Calculated properties

With DFT (r2SCAN), we obtain for a-Zr₀.₃₇Al₀.₃₄Ta₀.₂₉O₁.₉₈ (remark: a learned potential made the glass) a static dielectric constant of 16.7. With DFT (r2SCAN), we obtain for a-Ta₀.₈₆Zn₀.₁₄Ox (remark: a learned potential made the glass) a static dielectric constant of 19.3. With DFT (r2SCAN), we obtain for amorphous zirconium hafnium barium oxynitride (Zr₀.₄₁Hf₀.₃₂Ba₀.₂₇O₀.₇₄₂N₀.₆₅₈) (remark: a learned potential made the glass) a static dielectric constant of 22.4. Calculations on a-Ge₀.₄Se₀.₃₉Si₀.₂₁ with DFT (r2SCAN) (remark: a learned potential made the glass) yield a static dielectric constant of 14.4. Calculations on a-Ta₀.₅₃Ga₀.₁₉Ge₀.₁₇Zr₀.₁₁O₂.₁₇ with DFT (r2SCAN) (remark: a learned potential made the glass) yield a static dielectric constant of 15.2. With DFT (r2SCAN), we obtain for amorphous Zn55Al23Sn15Ga7 oxide (remark: a learned potential made the glass) a static dielectric constant of 12.0. With DFT (r2SCAN), we obtain for amorphous Sb13Te37S27Se23 (remark: a learned potential made the glass) a static dielectric constant of 23.0. With DFT (r2SCAN), we obtain for a-Zr₀.₆₇Ge₀.₀₅Te₀.₂₈Ox (remark: a learned potential made the glass) a static dielectric constant of 19.1. Calculations on a-Se₀.₆₈Ge₀.₂₃As₀.₀₉ with DFT (r2SCAN) (remark: a learned potential made the glass) yield a static dielectric constant of 8.88. With DFT (r2SCAN), we obtain for a-Se₀.₆₁Te₀.₃Ge₀.₀₉ (remark: a learned potential made the glass) a static dielectric constant of 17.2. Calculations on a-Al₀.₅₉Sc₀.₃₄Hf₀.₀₇O₁.₅₄ with DFT (r2SCAN) (remark: a learned potential made the glass) yield a static dielectric constant of 12.9. With DFT (r2SCAN), we obtain for amorphous Hf67Si25Sr8 oxide (remark: a learned potential made the glass) a static dielectric constant of 13.9. With DFT (r2SCAN), we obtain for amorphous La50Hf20Y16Ta14 oxide (remark: a learned potential made the glass) a static dielectric constant of 22.5. With DFT (r2SCAN), we obtain for a-Hf₀.₆₈Nb₀.₁₇Si₀.₁₅O₂.₀₈ (remark: a learned potential made the glass) a static dielectric constant of 15.7. With DFT (r2SCAN), we obtain for amorphous silicon oxynitride (SiO₁.₀₂₁N₀.₆₅₃) (remark: a learned potential made the glass) a static dielectric constant of 5.84. Calculations on amorphous Si50Al21La17Sr12 oxide with DFT (r2SCAN) (remark: a learned potential made the glass) yield a static dielectric constant of 9.15. With DFT (r2SCAN), we obtain for amorphous Hf77Al15Zr8 oxynitride with 22% N (remark: a learned potential made the glass) a static dielectric constant of 20.4. Calculations on a-Ta₀.₆Hf₀.₂₁Si₀.₁₉O₂.₃ with DFT (r2SCAN) (remark: a learned potential made the glass) yield a static dielectric constant of 13.2. Calculations on a-Zr₀.₆₅Ti₀.₃₅Ox with DFT (r2SCAN) (remark: a learned potential made the glass) yield a static dielectric constant of 25.3. With DFT (r2SCAN), we obtain for melt-quenched amorphous SiBCO (atomic ratio Si:B:C:O = 38:13:43:6, 2.226 g/cm3) (remark: a learned potential made the glass) a static dielectric constant of 9.21. With DFT (r2SCAN), we obtain for a-S₀.₄₄Te₀.₃₂Sb₀.₁₅Ge₀.₀₉ (remark: a learned potential made the glass) a static dielectric constant of 18.2. Calculations on a-Zn₀.₆₂Si₀.₁₈Sn₀.₁₂In₀.₀₈O₁.₃₄ with DFT (r2SCAN) (remark: a learned potential made the glass) yield a static dielectric constant of 12.4. With DFT (r2SCAN), we obtain for a-Hf₀.₅₄Al₀.₂₅La₀.₁₄Si₀.₀₇O₁.₈₁ (remark: a learned potential made the glass) a static dielectric constant of 16.3. With DFT (r2SCAN), we obtain for a-Zr₀.₆₃Al₀.₂₄Si₀.₁₃O₁.₈₈ (remark: a learned potential made the glass) a static dielectric constant of 17.2. Calculations on amorphous Ge36S64 with DFT (r2SCAN) (remark: a learned potential made the glass) yield a static dielectric constant of 7.24. Calculations on a-Si₀.₅₂La₀.₂₅Ba₀.₂₃O₁.₆₅ with DFT (r2SCAN) (remark: a learned potential made the glass) yield a static dielectric constant of 11.3. With DFT (r2SCAN), we obtain for amorphous In74Hf21Sn5 oxide (remark: a learned potential made the glass) a static dielectric constant of 16.6. Calculations on a-Ta₀.₃₆Zr₀.₂₈Y₀.₂Sc₀.₁₆O₂ with DFT (r2SCAN) (remark: a learned potential made the glass) yield a static dielectric constant of 21.0. Calculations on a-GeSiOx (Ge:Si = 81:19) with DFT (r2SCAN) (remark: a learned potential made the glass) yield a static dielectric constant of 5.46. Calculations on a-Si₀.₆₁Al₀.₃₉O₁.₈ with DFT (r2SCAN) (remark: a learned potential made the glass) yield a static dielectric constant of 5.02. Calculations on a-Si₀.₇₆Al₀.₁₆Ca₀.₀₈Ox with DFT (r2SCAN) (remark: a learned potential made the glass) yield a static dielectric constant of 5.11. With DFT (r2SCAN), we obtain for a-ZnInSnOx (Zn:In:Sn = 50:38:12) (remark: a learned potential made the glass) a static dielectric constant of 15.3.